First-principles data

Formula  Case  Theory  Remark  Result
Ru(cyclo[C(CHCH3)CHCHCHCHCH])(CH2CHCHCH2) adsorbed on Ru(0001)  -  rev-vdW-DF2  this method missed its lab check  energy of formation from Ru(s), CH4(g) and H2(g) 9.09 eV
CH3N(CH)CH adsorbed on Mo(110)  -  r2SCAN+rVV10//rev-vdW-DF2  the same calculation in rev-vdW-DF2 missed its lab check  formation energy w.r.t. CH4(g) + NH3(g) + H2(g) 2.59 eV
interstitial F in amorphous InGaZnO4  at a site where it rests at charge -1 as a fluoride ion, with F bonded to Ga at 1.90 Å, Zn at 2.07 Å, Fermi level at the conduction band minimum, against ½F2  r²SCAN  a learned potential made the glass; not checked against measurements; one site in one model  energy of formation for charge state -1 -3.07 eV